Computed values

Calculations on Pt2Au3 (space group R-3m, No. 166) ((0001) plane strained biaxially by -2%) with PBEsol yield a lowest zone-center optical phonon frequency (negative if imaginary) of 26.78 cm⁻¹.

With PBEsol, we obtain for Mg3HgS2Se2 (space group R3m, No. 160) (in the unit cell of Cd3HgS2Se2) a lowest zone-center optical phonon frequency (negative if imaginary) of 29.63 cm⁻¹.

Calculations on Mg2HgZn3Te6 (space group P3m1, No. 156) with r2SCAN yield a lowest zone-center optical phonon frequency (negative if imaginary) of 19.21 cm⁻¹.

Calculations on SrZnSO5 (space group C2/c, No. 15) with PBEsol yield a lowest zone-center optical phonon frequency (negative if imaginary) of -212.9 cm⁻¹, a mean clamped-ion dielectric constant of 4.339 and a long-wavelength refractive index n∞ averaged over polarisation directions of 2.083.

Calculations on Mo3W3Pt2 (space group R32, No. 155) (in the unit cell of Ta3Mo3Pt2) with SevenNet-l3i5 (machine-learned potential) yield a lowest zone-center optical phonon frequency (negative if imaginary) of 50.41 cm⁻¹.

Calculations on ScNbO4 (space group Cmc21, No. 36) ((001) plane strained biaxially by +0.8%) with HSEsol yield a lowest zone-center optical phonon frequency (negative if imaginary) of 11.05 cm⁻¹.

Calculations on Au2HgSnTe4 (space group I-42m, No. 121) with PBEsol yield a lowest zone-center optical phonon frequency (negative if imaginary) of 20.04 cm⁻¹.

Calculations on Ca5VO6 (space group C2/m) (+1% uniaxial strain along [010]) with MACE-MPA-0 (machine-learned potential) (remark: not the ground state) yield a lowest zone-center optical phonon frequency (negative if imaginary) of 176.4 cm⁻¹.

With PBEsol, we obtain for half-Heusler TiCoAs a lowest zone-center optical phonon frequency (negative if imaginary) of 258.4 cm⁻¹, a mean clamped-ion dielectric constant of 18.97, a long-wavelength refractive index n∞ averaged over polarisation directions of 4.356 and a Δn (ne − no) of 0.000.

Calculations on CuSO4 (space group I-4, No. 82) with MACE-MPA-0 (machine-learned potential) (remark: doubtful: it relaxed to a cell whose proportions differ from the given one's by over 8%) yield a lowest zone-center optical phonon frequency (negative if imaginary) of 94.58 cm⁻¹.

With HSE06+D3, we obtain for 3R-WS2 (strained +3.6% in shear between [11-20] and [1-100]) a lowest zone-center optical phonon frequency (negative if imaginary) of 306.4 cm⁻¹.

Calculations on MgCdZn2Se4 (space group P-42m, No. 111) with r2SCAN yield a lowest zone-center optical phonon frequency (negative if imaginary) of 55.43 cm⁻¹, a mean clamped-ion dielectric constant of 5.808 and a long-wavelength refractive index n∞ averaged over polarisation directions of 2.410.